DFT results

1. NiPtO4 [P2/m]: r2SCAN+rVV10 NiO<sub>2</sub>–PtO<sub>2</sub> mixing energy (P-3m1 endmembers as reference) 28.71 meV per atom